Calculated properties

tetragonal Mg4SSe2Te in P-4m2, no. 115, -0.8% uniaxial strain along [110] / PBEsol / energy relative to the unstrained cell 0.136 meV/atom / uniaxial stress, positive in tension -0.200 GPa
tetragonal B2PAs in P-4m2, no. 115, -2.4% uniaxial strain along [100] / PBEsol / energy relative to the unstrained cell 8.148 meV/atom / uniaxial stress, positive in tension -8.851 GPa
rhombohedral Mg2Zn3S5 in R3m, no. 160, +2.25% shear strain between [1-100] and [11-20] / PBEsol / energy relative to the unstrained cell 0.863 meV/atom / shear stress 0.599 GPa
tetragonal Li2MgGeTe4 in I-4, no. 82, +2% biaxial strain in the (001) plane / PBEsol / energy relative to the unstrained cell 1.502 meV/atom / mean in-plane stress, positive in tension 0.379 GPa
monoclinic MgZnPbSnS4 in P2/m, no. 10, +1.2% uniaxial strain along [010] / PBEsol / energy relative to the unstrained cell 0.628 meV/atom / uniaxial stress, positive in tension 0.807 GPa
cubic InN in F-43m, no. 216, +2.4% uniaxial strain along [111], other dimensions held / MS0 / energy relative to the unstrained cell 5.421 meV/atom / uniaxial stress, positive in tension 5.420 GPa
monoclinic Co2Fe in C2/c, no. 15, +2.4% uniaxial strain along [010] / SevenNet-0 (machine-learned potential) / energy relative to the unstrained cell 2.373 meV/atom / uniaxial stress, positive in tension 2.868 GPa
1T-HfSe2 in P-3m1, no. 164, -0.8% uniaxial strain along [1-100] / rVV10 / energy relative to the unstrained cell 0.544 meV/atom / uniaxial stress, positive in tension -0.846 GPa
cubic W in Im-3m, no. 229, +2.25% uniaxial strain along [110], other dimensions held / GFN1-xTB (tight binding) / energy relative to the unstrained cell 12.07 meV/atom / uniaxial stress, positive in tension 9.368 GPa
tetragonal SrCu2O2 in I41/amd, no. 141, +1% uniaxial strain along [001] / rigid-ion Morse (force field) (remark: doubtful: it relaxed to a cell whose proportions differ from the given one's by over 8%) / energy relative to the unstrained cell 0.678 meV/atom / uniaxial stress, positive in tension 1.569 GPa
Ga2BP3 in Cmc21, +1.5% uniaxial strain along [010], other dimensions held / PBEsol / energy relative to the unstrained cell 2.490 meV/atom / uniaxial stress, positive in tension 3.139 GPa
MgAl2O4 spinel, +2.4% uniaxial strain along [111] / LDA / energy relative to the unstrained cell 5.984 meV/atom / uniaxial stress, positive in tension 8.561 GPa
beta-PbO2 in P42/mnm, no. 136, +0.75% uniaxial strain along [100] / MACE-MPA-0 (machine-learned potential) / energy relative to the unstrained cell 0.147 meV/atom / uniaxial stress, positive in tension 0.418 GPa
orthorhombic ScGa2AlN4 in Pmm2, no. 25, +3% uniaxial strain along [100] / SevenNet-l3i5 (machine-learned potential) / energy relative to the unstrained cell 7.133 meV/atom / uniaxial stress, positive in tension 6.141 GPa
tetragonal LiLa2CuO2S2 in P-4m2, no. 115, -0.8% biaxial strain in the (100) plane / PBEsol / energy relative to the unstrained cell 1.119 meV/atom / mean in-plane stress, positive in tension -1.375 GPa
pseudobrookite-type Al2TiO5, +1.5% biaxial strain in the (100) plane, other dimensions held / rigid-ion Morse (force field) (remark: doubtful: it relaxed to a cell whose proportions differ from the given one's by over 8%) / energy relative to the unstrained cell 4.709 meV/atom / mean in-plane stress, positive in tension 4.668 GPa
trigonal Pd2In3 in P-3m1, no. 164, -2% uniaxial strain along [11-20] / HSE06 (remark: doubtful) / energy relative to the unstrained cell 2.603 meV/atom
trigonal In2GaN3 in P-3m1, no. 164, -1.5% uniaxial strain along [0001] / LDA / energy relative to the unstrained cell 3.109 meV/atom / uniaxial stress, positive in tension -5.520 GPa
InGaAl2N4 in R3m, -1.2% biaxial strain in the (0001) plane / r²SCAN / energy relative to the unstrained cell 4.690 meV/atom / mean in-plane stress, positive in tension -5.132 GPa
orthorhombic InTaO4 in Cmmm, no. 65, +4.5% biaxial strain in the (001) plane, other dimensions held / PBEsol / energy relative to the unstrained cell 52.43 meV/atom / mean in-plane stress, positive in tension 14.05 GPa
orthorhombic LaInO3 in Pnma, no. 62, -0.75% uniaxial strain along [100] / PET-MAD-S 1.6 (machine-learned potential) / energy relative to the unstrained cell 0.381 meV/atom / uniaxial stress, positive in tension -1.152 GPa
tetragonal GeSi7 in P-4m2, no. 115, -4.5% uniaxial strain along [001] / PET-OMAD-S (machine-learned potential) / energy relative to the unstrained cell 11.00 meV/atom / uniaxial stress, positive in tension -3.583 GPa
rhombohedral Mg2GaBiO6 in R3, no. 146, -4.5% biaxial strain in the (10-10) plane / PBEsol / energy relative to the unstrained cell 40.46 meV/atom / mean in-plane stress, positive in tension -13.47 GPa
thortveitite-type Y2Si2O7, +1.5% biaxial strain in the (100) plane, other dimensions held / PBEsol / energy relative to the unstrained cell 5.306 meV/atom / mean in-plane stress, positive in tension 4.280 GPa